Computed values

Within DFT-LDA, neutral Ti on the Rh site (Ti_Rh) in TiRhCu4 (F-43m) (24-atom supercell, elemental reference states) (remark: doubtful: it includes the strain energy of another functional's geometry) is found to have a ΔE_f of 0.6 eV.
Ti2W3C2N3 (P3m1) was studied in HSE06 hybrid DFT, where its D(E) averaged from about 0.4 eV below to about 0.4 eV above E_F equals 0.169 states/eV per atom, its spin polarization near the Fermi level equals -19.42 % and its largest single-site spin moment (m_max) equals 0.628 μ_B.
Within r2SCAN+SOC, neutral Ir on the Ta site (Ir_Ta) in ordered Ta0.5Nb2.5Ir (P-4m2) (32-atom supercell, elemental reference states) (remark: doubtful: it includes the strain energy of another functional's geometry) is found to have a ΔE_f of 0.2 eV.
CsInVCl6 (P312) was studied in PBEsol+SOC (remark: not the ground state), where its largest single-site spin moment (m_max) equals 2.521 μ_B and its maximum absolute local orbital moment equals 0.038 μ_B.
Within HSE06 hybrid DFT, the (100) face of Ga4GeSb2Te (I-42m) (film thickness 15.1 Å) is found to have a calculated lowest direct bandgap of 0.775 eV.
A neutral Cu vacancy in Mg3Y2Cu (R-3m) (24-atom cell, from the pure elements) was studied in LDA+SOC (remark: doubtful: it includes the strain energy of another functional's geometry), where its ΔE_f equals 0.8 eV.
In the lab, LaZnPO (P4/nmm) shows a band gap of 1.5 eV (approximate). Within N12-SX, LaZnPO (P4/nmm) is found to have a calculated lowest direct bandgap of 1.462 eV.
A sheet of Bi5SbS4Te5 (Cm) (1 layer) was studied in HISS+SOC, where its conduction-band effective mass equals 0.16 m0.
The (10-10) face of Y3NiAl3Ge2 (P-62m) (film thickness 6.0 Å) was studied in HSE06 hybrid DFT (remark: doubtful: it includes the strain energy of another functional's geometry), where its surface energy γ equals 1.2 J/m2.
GdZnSn2 (P4/nmm) was studied in HSE06 hybrid DFT, where its calculated energy gap equals 0.0 eV.
W substituting for Mo (site 2 of 2) in β-MgMoO4 (C2/m) (1 in 4) was studied in GGA-PBEsol, where its substitution energy equals -0.6 eV.
Within GGA-PBEsol, the (10-10) face of Fr2ThI6 (P-3m1) (film thickness 21.8 Å) is found to have a conduction band minimum below the vacuum level of 2.4 eV.
A neutral vacant Ga site (Va_Ga) (site 2 of 2) in InGa6N7 (R3) (28 atoms/cell) was studied in HSE06 hybrid DFT (remark: doubtful), where its calculated largest eigenvalue gap in the neighborhood of the Fermi level equals 1.045 eV.
Within HSE06 hybrid DFT, the (10-10) face of Hf6PtSe2 (P-62m) (film thickness 6.4 Å) is found to have a D(E) averaged from about 0.2 eV below to about 0.2 eV above E_F of 0.757 states/eV per atom.
Within HSE06 hybrid DFT, Mg5Ag6Cd (C2/m) (remark: doubtful) is found to have a D(E) averaged from about 0.4 eV below to about 0.4 eV above E_F of 0.235 states/eV per atom.
O replacing Cl (O_Cl) in K2SCl6 (Fm-3m) (substituted fraction x = 1/24) was studied in HSE06 hybrid DFT, where its calculated largest eigenvalue gap in the neighborhood of the Fermi level equals 2.553 eV and its calculated E_gap (HOMO-LUMO) equals 0.000 eV.
Within r2SCAN+SOC, the (100) face of Si2CSn (Fmm2) (film thickness 9.2 Å) is found to have an E_vac − E_VBM of 5.0 eV.
A neutral Y vacancy (9-fold site) in Y2I3 (C2/m) (30-atom cell) was studied in r2SCAN+D3(BJ), where its average nearest-neighbor outward relaxation at the defect site equals -0.003 Å and its largest host-atom relaxation distance equals 0.101 Å.
Within PET-OMat-S (machine-learned potential), Zn replacing Au (Zn_Au) (site 1 of 3) in Mg4YAu5 (P4/mmm) (substituted fraction x = 1/20) is found to have a substitution energy of 1.0 eV.
In substituting for Mg (site 3 of 3) in Mg5Pd4Sn (P4/mmm) (1 in 20) was studied in r2SCAN meta-GGA, where its substitution energy equals 0.5 eV.
Cd substituting for Ca in CaCuBN (P4/nmm) (1 in 8) was studied in HSE06 hybrid DFT, where its substitution energy equals 3.7 eV.
In2S2Se (R-3m) was studied in rMGGAC (remark: doubtful: the run may have ended in a false, metastable or unconverged electronic or spin state), where its conduction-band effective mass equals 0.30 m0.
Within BEEF-vdW, the (100) face of YbAu3 (Pmmn) (film thickness 4.9 Å) (remark: doubtful) is found to have a D(E) averaged from about 0.2 eV below to about 0.2 eV above E_F of 0.345 states/eV per atom.
Within rVV10, a freestanding sheet of HfZrPtSe6 (Cm) (2-layer) is found to have a cleavage energy of 0.4 J/m2.